Computed values

ωB97M-V/SMD//B3LYP-D4 with 12 explicit outer waters run on water-solvated [Cu(C₂H₃N₃)(OH)] complex, linear, singlet, ligand bound by 1 ring N, protonated at ring N; ligand, in any protonation state: 1,2,4-triazole finished: net IAO charge on the outer-sphere waters = -0.17 e
ωB97M-V/SMD//B3LYP-D4 with 12 explicit outer waters run on [CeCl(OH)(H₂O)₆]2+ in water, triangular dodecahedral, 2S+1 = 1 finished: net IAO charge on the outer-sphere waters = 0.60 e
ωB97M-V/SMD//B3LYP-D4 with 12 explicit outer waters run on [VCl(H₂O)₅]2+ in water, octahedral structure, 2S + 1 = 3 finished: net IAO charge on the outer-sphere waters = 0.78 e
ωB97M-V/SMD//B3LYP-D4 with 12 explicit outer waters run on water-solvated [Hf(NO₃)(OH)₃(H₂O)₃] complex, capped octahedral, singlet, ligand bound by 1 O; ligand, in any protonation state: nitrate finished: net IAO charge on the outer-sphere waters = -0.04 e
ωB97M-V/SMD//B3LYP-D4 with 12 explicit outer waters run on [Au(SO₃)₂]³⁻(aq), linear, singlet, ligand bound by 2 S; ligand, in any protonation state: sulfite finished: net IAO charge on the outer-sphere waters = -0.74 e
ωB97M-V/SMD//B3LYP-D4 with 12 explicit outer waters run on water-solvated [Ge(C₆H₄O₂)(OH)₂(H₂O)] complex, trigonal bipyramidal, singlet, ligand bound by 2 phenolic O; ligand, in any protonation state: catecholate finished: net IAO charge on the outer-sphere waters = 0.08 e
ωB97M-V/SMD//B3LYP-D4 with 12 explicit outer waters run on aqueous-phase [As(C₂O₄)(OH)₄]−, octahedral, singlet, ligand bound by 2 carboxyl O; ligand, in any protonation state: oxalate finished: net IAO charge on the outer-sphere waters = -0.10 e
ωB97M-V/SMD//B3LYP-D4 with 12 explicit outer waters run on aqueous-phase [MoO₃(C₉H₆NO)(H₂O)]−, octahedral, singlet, ligand bound by 1 phenolic O and 1 ring N; ligand, in any protonation state: 8-hydroxyquinolinate finished: net IAO charge on the outer-sphere waters = -0.27 e
ωB97M-V/SMD//B3LYP-D4 with 12 explicit outer waters run on monocation [Co(C₆H₅O₃)(H₂O)₄]⁺ in water solution, octahedral, quartet, ligand bound by 1 carbonyl O and 1 phenolic O; ligand, in any protonation state: maltolate finished: net IAO charge on the outer-sphere waters = 0.22 e
ωB97M-V/SMD//B3LYP-D4 with 12 explicit outer waters run on [Ni(OH)₄(H₂O)]²⁻ anion in water, square pyramidal, triplet finished: net IAO charge on the outer-sphere waters = -0.90 e
ωB97M-V/SMD//B3LYP-D4 with 12 explicit outer waters run on monocation [Ga(C₃H₅NO₂S)(H₂O)₃]⁺ in water solution, octahedral, singlet, ligand bound by 1 amine N, 1 carboxyl O and 1 thiol S; ligand, in any protonation state: L-cysteinate finished: net IAO charge on the outer-sphere waters = 0.32 e
ωB97M-V/SMD//B3LYP-D4 with 12 explicit outer waters run on aqueous [Cd(SO4)(H2O)5], octahedral, singlet, ligand bound by 1 sulfuryl O; ligand, in any protonation state: sulfate finished: net IAO charge on the outer-sphere waters = 0.09 e